Computed values

According to r²SCAN+rVV10, the etch step (*Si)(*SiH)2Si(CH3) + HCl(g) → (*Si)(*SiH)SiCl(CH3) + *SiH2 (HCl breaking the Si-Si chain bond) on Si(110) with a monolayer of H (one on each outermost Si atom) (simulation cell of 1.25 nm²) has a length of the new Si-Cl bond in the product of 2.22 Å and a length of the new Si-H bond in the product of 1.55 Å.